## the reaction N2H4* → 2 NH2* on Rh(211) precovered with 1.7 hfac per nm², 1.78 nm² cell, hfac: hexafluoroacetylacetonate
r²SCAN+rVV10//rev-vdW-DF2 results
remark: not checked against measurements; the layer rearranges into a higher form than its reference, and a lower one may exist; the layer has a lower arrangement that the search missed; the search may have missed a lower arrangement of the layer; the slab's lower magnetic state isn't used
reaction energy (each species adsorbed separately): -1.68 eV

## alpha-quartz germanium oxide, N_O–P_Ge center, in its lowest form at each charge
HSE results
remark: not checked against measurements
change in formation energy at a hydrostatic volume change of -1.5% (charge 0): -31 meV
change in formation energy at a hydrostatic volume change of +1.5% (charge 0): 31 meV
change in formation energy at -2% biaxial strain in the (001) plane (charge 0): -40 meV
change in formation energy at +2% biaxial strain in the (001) plane (charge 0): 45 meV
change in formation energy at -1% strain under uniaxial stress along [100] in the most favourable orientation (charge 0): -20 meV
change in formation energy at +1% strain under uniaxial stress along [100] in the most favourable orientation (charge 0): -4 meV

## clean Ru(0001), surface Ru atom (bonded to H and 9 Ru, and to C of the adsorbate; level with the adsorbate-free surface's top heavy atom) beside intact adsorbed W(NtBu)2(NMe2)2, coverage 0.63 per nm²
r²SCAN on r²SCAN+rVV10 geometries results
remark: partly dissociated, with a bond stretched by over 18%; at best metastable, as a reacted form is lower
Bader charge of Ru (ground state): 0.03 e
Bader charge of Ru (with the core hole, counting its charge): -0.24 e

## β-Si3N4(0001) with 6.0 NH2 and 6.0 NH per nm², band of the symmetric C-H stretch of CH3 bonded to C (one mode per cell) at the reacting site after the step N-H* + Si(nPr)(OMe)3 → N-Si(nPr)(OMe)2* + MeOH, 1.5 nm² cell
r²SCAN+rVV10 results
remark: such values missed their lab check in r2SCAN+rVV10; the product may have lower forms
harmonic wavenumber: 3001 cm-1
anharmonic wavenumber (Morse estimate): 2871 cm-1
harmonic wavenumber with D in place of H: 2156 cm-1

## non-crystalline In-Zn oxide of metal composition In:Zn = 5:1, O atom (bonded to 3 In and 1 Zn at 2.00 to 2.23 Å), defect-free, quenched sample 3
r²SCAN results
remark: such values missed their lab check; a learned potential made the glass
quadrupole coupling C_Q of ¹⁷O: -3.03 MHz
field-gradient asymmetry η: 0.35

## H adsorbed on clean Au(100), coverage 5.9 nm⁻², reaction 1/2 H2(g) → H(surface), 1.34 nm² cell
RPBE//r²SCAN+rVV10 results
remark: r2SCAN+rVV10 missed its lab check
mean reaction energy (from zero up to this coverage): 0.22 eV
mean reaction energy (from 3.0 per nm² up to this coverage): 0.22 eV

## amorphous In-Ga-Zn oxide (In:Ga:Zn = 1:4:1), O atom (bonded to 1 In, 1 Ga and 1 Zn; 3.76 Å from the defect) at interstitial H (charge +1; as a hydroxyl; nearest metals Ga at 2.3 Å, In at 2.8 Å, Ga at 3.0 Å, Zn at 3.1 Å and Ga at 3.2 Å)
HSE06 on r²SCAN geometries results
remark: such values missed their lab check; a learned potential made the glass; includes a lasting rearrangement of the glass
quadrupole coupling C_Q of ¹⁷O: 5.51 MHz

## Ti [P63/mmc], La on Ti's site at the top of the slip by 1/3[-12-10] on (10-10)
r²SCAN results
remark: not checked against measurements; this method probably overstates the magnetism
segregation energy (on the site nearest the fault plane, negative if bound): -0.621 eV
segregation energy (on the lowest site near the fault, negative if bound): -0.702 eV